Computed values

Crystal	Symmetry	System	Method	Remark	Result
Cr2FeGaN	P4/mmm	-	r2SCAN	-	D(E) averaged from about 0.2 eV below to about 0.2 eV above EF 0.691 states/eV per atom; spin polarization near the Fermi level 14.31 %; maximum local spin moment 2.398 Bohr magnetons
ReMo2Te6	C2/m	-	r2SCAN+rVV10	-	D(E) averaged from about 0.2 eV below to about 0.2 eV above EF 0.562 states/eV per atom
Zr6GaP2	P-62m	+3% biaxial strain in the (0001) plane	r2SCAN	-	D(E) averaged from about 0.2 eV below to about 0.2 eV above EF 0.312 states/eV per atom; strain-induced change in total energy 25.87 meV atom⁻¹; ⟨σ∥⟩ (tension positive) 6.904 GPa
CaNiSi2	R-3m	-	PBEsol	-	D(E) averaged from about 0.2 eV below to about 0.2 eV above EF 0.299 states/eV per atom; Fermi velocity averaged over the Fermi surface 6.860 10⁵ m/s; E − E(Cmcm) 20.62 meV atom⁻¹; νH 0.258; longitudinal acoustic velocity (polycrystalline average) 6.529 km/s; transverse acoustic velocity vT in polycrystalline form 3.731 km/s
Zr2BN	Cmcm	-	HSE06	-	D(E) averaged from about 0.2 eV below to about 0.2 eV above EF 0.240 states/eV per atom; isotropic shear modulus μ (Hill approximation) 134.3 GPa; E_VRH 334.5 GPa; νH 0.245; longitudinal acoustic velocity (polycrystalline average) 7.663 km/s; transverse acoustic velocity vT in polycrystalline form 4.453 km/s
body-centered cubic elemental lead	-	-	LDA	-	D(E) averaged from about 0.2 eV below to about 0.2 eV above EF 0.558 states/eV per atom; Fermi velocity averaged over the Fermi surface 13.81 10⁵ m/s
Ti5W4Al	P4/mmm	-	optB86b-vdW	-	D(E) averaged from about 0.2 eV below to about 0.2 eV above EF 1.249 states/eV per atom
6R-tantalum(IV) selenide	R3m	-0.5% biaxial strain in the (0001) plane	r2SCAN+rVV10	-	D(E) averaged from about 0.2 eV below to about 0.2 eV above EF 0.595 states/eV per atom; strain-induced change in total energy 0.696 meV atom⁻¹; ⟨σ∥⟩ (tension positive) -1.018 GPa
Hf2VS2Se4	Cm	-1% biaxial strain in the (001) plane	r2SCAN+D3(BJ)	-	D(E) averaged from about 0.2 eV below to about 0.2 eV above EF 0.359 states/eV per atom; spin polarization near the Fermi level 66.48 %; maximum local spin moment 1.409 Bohr magnetons; strain-induced change in total energy 1.983 meV atom⁻¹; ⟨σ∥⟩ (tension positive) -1.301 GPa
Sr2Pt6Sn	C2/m	on the lattice of Sr2Ni6Sn	WC	-	D(E) averaged from about 0.2 eV below to about 0.2 eV above EF 0.314 states/eV per atom
SrIr2Si2	I4/mmm	-3% uniaxial strain along [100]	TASK	-	D(E) averaged from about 0.2 eV below to about 0.2 eV above EF 0.231 states/eV per atom
CaFe2C2	I4/mmm	at 2 GPa	r2SCAN	-	D(E) averaged from about 0.2 eV below to about 0.2 eV above EF 0.498 states/eV per atom
MgMoMn2B4	Pmmm	-	WC	-	D(E) averaged from about 0.2 eV below to about 0.2 eV above EF 0.522 states/eV per atom
YRuPO	P4/nmm	-0.5% biaxial strain in the (001) plane	HSE06	-	D(E) averaged from about 0.2 eV below to about 0.2 eV above EF 0.195 states/eV per atom
Zr3Rh2Cu	P4/mmm	-	LDA	-	D(E) averaged from about 0.2 eV below to about 0.2 eV above EF 0.818 states/eV per atom
La3Cu	Imm2	-	r2SCAN	-	D(E) averaged from about 0.2 eV below to about 0.2 eV above EF 1.068 states/eV per atom; Fermi velocity averaged over the Fermi surface 2.760 10⁵ m/s; E − E(Cmcm) 41.39 meV atom⁻¹
Si2BGe	C2/m	-	PBEsol	doubtful: a label or description may not fit the structure that was computed	D(E) averaged from about 0.2 eV below to about 0.2 eV above EF 0.442 states/eV per atom
InNiSb	F-43m	-	OFR2	-	D(E) averaged from about 0.2 eV below to about 0.2 eV above EF 0.358 states/eV per atom; Fermi velocity averaged over the Fermi surface 7.245 10⁵ m/s
Cu4ZnSn	P-1	-	PBEsol	doubtful: it relaxed to a cell whose proportions differ from the given one's by over 8%	D(E) averaged from about 0.2 eV below to about 0.2 eV above EF 0.261 states/eV per atom
TaCu	Cmme	on the lattice of TaAu	PBEsol	-	D(E) averaged from about 0.2 eV below to about 0.2 eV above EF 0.846 states/eV per atom; Fermi velocity averaged over the Fermi surface 4.134 10⁵ m/s
Ni7Ge	P-6m2	+2.4% biaxial strain in the (0001) plane	r2SCAN	-	D(E) averaged from about 0.2 eV below to about 0.2 eV above EF 1.286 states/eV per atom; spin polarization near the Fermi level -69.41 %; maximum local spin moment 0.810 Bohr magnetons
Sc2IrCu	Fm-3m	-	WC	-	D(E) averaged from about 0.2 eV below to about 0.2 eV above EF 0.603 states/eV per atom; Fermi velocity averaged over the Fermi surface 4.802 10⁵ m/s
SnPt2STe4Se	Cm	-	rVV10	-	D(E) averaged from about 0.2 eV below to about 0.2 eV above EF 0.310 states/eV per atom
nickel disilicide (NiSi2)	Fm-3m	-	LDA (VWN)	-	D(E) averaged from about 0.2 eV below to about 0.2 eV above EF 0.297 states/eV per atom; Fermi velocity averaged over the Fermi surface 6.804 10⁵ m/s
UPd5Al2	I4/mmm	+2.25% biaxial strain in the (110) plane, other dimensions held	PBEsol	-	D(E) averaged from about 0.2 eV below to about 0.2 eV above EF 1.154 states/eV per atom; spin polarization near the Fermi level 79.35 %; maximum local spin moment 1.976 Bohr magnetons; strain-induced change in total energy 16.89 meV atom⁻¹; ⟨σ∥⟩ (tension positive) 7.294 GPa
ordered HgMnS0.5Te1.5	Pmmm	-	GAM	-	D(E) averaged from about 0.2 eV below to about 0.2 eV above EF 0.314 states/eV per atom; spin polarization near the Fermi level 21.13 %; maximum local spin moment 4.548 Bohr magnetons
SnSeTe	C2/m	on the lattice of PtSeTe	r2SCAN+rVV10	-	D(E) averaged from about 0.2 eV below to about 0.2 eV above EF 0.272 states/eV per atom; isotropic shear modulus μ (Hill approximation) 20.38 GPa; E_VRH 57.81 GPa; νH 0.418
Hf6PtAl2	P-62m	+1.6% uniaxial strain along [1-100], other dimensions held	PBEsol	-	D(E) averaged from about 0.2 eV below to about 0.2 eV above EF 0.869 states/eV per atom; strain-induced change in total energy 3.236 meV atom⁻¹; uniaxial stress σ (positive in tension) 3.378 GPa
CrAg5	Cmmm	-	rVV10	-	D(E) averaged from about 0.2 eV below to about 0.2 eV above EF 0.362 states/eV per atom; spin polarization near the Fermi level -11.97 %; maximum local spin moment 3.814 Bohr magnetons
chromium monosilicide (CrSi)	P2_1/c	-2% uniaxial strain along [100]	MGGAC	-	D(E) averaged from about 0.2 eV below to about 0.2 eV above EF 0.543 states/eV per atom
Ta3Ag2	I4/mmm	-	rev-vdW-DF2	-	D(E) averaged from about 0.2 eV below to about 0.2 eV above EF 0.612 states/eV per atom
Ti4IrNi3	R-3m	+1.6% biaxial strain in the (0001) plane	optB88-vdW	-	D(E) averaged from about 0.2 eV below to about 0.2 eV above EF 1.313 states/eV per atom